Simulation summary

At the PBEsol + Boltzmann transport level, Pd/Si-terminated Fe2P-type Pd2Si(0001) with one adsorbed C atom per cell (cut with its top layer 1.75 Å above the next (Pd/Si) layer, termination variant 1, 145 Å² surface cell) (remark: the same calculation in r2SCAN missed its lab check on pure metals) shows a diffuseness 1 - p of electron scattering (share of drift momentum lost, 0 if specular) of 0.638, an added resistivity times thickness per surface of a thick film of 33.06 μΩ cm nm, a diffuse-scattering cross-section per defect of 83.7 Å² and a rise in resistivity times thickness over the clean surface's, scaled to one defect per nm² of 43.35 μΩ cm nm. According to TASK on r²SCAN+rVV10 geometries, 2H-MoTe2 (P63/mmc) with As on 2.08% of the Te sites (5.4×10²⁰ cm⁻³) (bulk layered crystal, periodic array of neutral dopants, at the undoped r2SCAN+rVV10 lattice, no spin-orbit coupling) (remark: not checked against measurements) has a shift of the valence band edge on doping (aligned at the host's cores) of 0.136 eV, a spectral weight kept by the valence band edge of 80 %, a share of the valence band edge on As of 5.7 %, a shift of the conduction band edge on doping (aligned at the host's cores) of 0.029 eV, a spectral weight kept by the conduction band edge of 97 % and a share of the conduction band edge on As of 0.2 %. At the DD-PBE0 on HSE06 geometries level, the Fᵢ–O_C center in 4H-CSi (4H polytype, charge 0, spin 1/2, on the quasi-cubic site of C, about Cs symmetry, nucleus: Si with 4 C at 1.88 to 1.89 Å, 5.0 Å from the atom with the most spin, mean of 2 alike) shows a net spin on the atom (in its Voronoi cell) of 0.007 electrons. At the r²SCAN+rVV10 level, a C atom (in C3H8N; bonded to 3 H and C) of the adsorbed product of the step Si-H* + Hf(NEtMe)4 → Si-NEtMe* + HfH(NEtMe)3 on Si(100)-(2×1):H with H–Si–Si–H dimers (areal coverage of 0.85 per square nanometer) (remark: the product may have lower forms) shows a bond length C-H of 1.09 Å, a bond length C-C of 1.52 Å and a height above the adsorbate-free surface's top heavy atom of 3.2 Å. At the CCSD(T)//ωB97X-D3(BJ) level, the gas-phase oxidative addition Ir(CH2CHCH2)(CO)2 + NH3 → IrH(CH2CHCH2)(NH2)(CO)2 (remark: the same calculation in ωB97M-V missed its lab check on activation energies; its basis overbinds saddles with such heavy atoms, so the barrier is probably too low) shows an activation enthalpy at 298 K (from separated reactants, singlet path) of 132.2 kJ/mol. At the LAK on r²SCAN geometries level, an O atom (bonded to 2 In, 1 Ga and 1 Zn; 3.88 Å from the defect) at interstitial H (charge -1; as H on metal; nearest metals Zn at 1.6 Å, In at 1.8 Å, In at 3.2 Å, In at 3.4 Å and Ga at 3.5 Å) in amorphous mixed oxide of indium, gallium and zinc in the atomic proportions 2:1:1 (remark: such values missed their lab check; a learned potential made the glass; usually not the lowest form at this charge; includes a lasting rearrangement of the glass) shows a quadrupole coupling C_Q of ¹⁷O of -1.22 MHz. At the r²SCAN-D4//ωB97X-D3(BJ) level, gaseous GeOI (name: iodooxogermanium) (remark: not checked against measurements; probably a little low, as the bonds to iodine come out too short) shows a vertical electron affinity of 2.87 eV and an anion vertical detachment energy of 3.51 eV. According to scalar-relativistic Hartree-Fock, a two-atom system of uncharged Na and Cs in free space (state: lowest found, energy reference: free atoms) (remark: not checked against measurements) has an interaction energy (3.25 Å apart) of 0.364 eV. At the PBEsol ΔSCF on r²SCAN+rVV10 geometries level, a Cl atom (in Cl3Si; bonded to Si) of reacted SiCl4 (split into Cl3Si (on O and Zr) and Cl (on Zr)) on bare, unpassivated (1̄11) surface of the monoclinic polymorph of ZrO₂ (areal coverage of 0.75 per square nanometer) (remark: not checked against measurements; other products may be lower) shows a core-level Cl 2p3/2 binding-energy shift (relative to Cl bonded to Si in gaseous SiCl4) of -1.08 eV. At the HSE06 on r²SCAN+rVV10 geometries level, h-BN-like AlN with 16.7% Gd substitution on the cation sublattice, layers constrained to be planar (epitaxially strained to the (0001) plane of the wurtzite phase at -3% biaxial strain, single Al₄₀Gd₈N₄₈ SQS) (remark: not checked against measurements; 4f levels left out) shows a highest filled level relative to the wurtzite film's (aligned at the anions) of 0.73 eV and a lowest empty level relative to the wurtzite film's (aligned at the anions) of -1.160 eV. According to r²SCAN+rVV10, an H-type MoS₂/WS₂ heterobilayer with AbA/BaB stacking (bottom/top) (stacking order: bottom → top, anions: uppercase, lattices: strained to match, doping: symmetric dual gate, carrier temperature: 300 K, geometry: fixed) (remark: not checked against measurements; rough if the carriers fill a light pocket) has a Fermi level minus the valence band maximum with 3×10¹³ holes per cm² of -73 meV, a Fermi level minus the valence band maximum with 1×10¹³ holes per cm² of -11 meV, a Fermi level minus the valence band maximum with 0.3×10¹³ holes per cm² of 29 meV, a Fermi level minus the conduction band minimum with 0.3×10¹³ electrons per cm² of -26 meV, a Fermi level minus the conduction band minimum with 1×10¹³ electrons per cm² of 15 meV and a Fermi level minus the conduction band minimum with 3×10¹³ electrons per cm² of 56 meV. According to HSE06 on r²SCAN geometries, a Zn atom (bonded to 4 O; to 5 O without the defect; 2.75 Å from the defect) at an O vacancy holding one H (charge +1; as H on metal; the missing O was bonded to 2 In, 1 Ga and 1 Zn; nearest metals Ga at 2.0 Å, In at 2.0 Å, In at 2.5 Å, Zn at 2.8 Å and Zn at 3.5 Å) in amorphous InGaZnO₄ with a low mass density of 4.75 g cm⁻³ (remark: such values missed their lab check; a learned potential made the glass) has a quadrupole coupling C_Q of ⁶⁷Zn of -46.8 MHz.